Q: What does PBEsol on HSE06 geometries give for Hf-site Zr complexed with the O self-interstitial (Zr_Hf–O_i) in ferroelectric orthorhombic hafnium oxide (charge -1, spin 1/2, about C1 symmetry, nucleus: Hf with 8 O at 2.06 to 2.48 Å, 2.1 Å from the atom with the most spin) (remark: this charge is never the stable one; the electron may be partly the host's own)?
A: The ∫(ρ↑ − ρ↓) dV over the atom's Voronoi cell is -0.008 electrons.

Task: estimate the r²SCAN on HSE06 geometries result for Ga on Si's site next to interstitial O in 4H-SiC (P63mc) (4H polytype, charge 0, spin 1/2, on the quasi-cubic site of Si, about Cs symmetry, nucleus: C with 3 Si at 1.86 to 1.88 Å and 1 Ga at 1.96 Å, 3.11 Å from the atom with the most spin).
Answer: ∫(ρ↑ − ρ↓) dV over the atom's Voronoi cell 0.049 electrons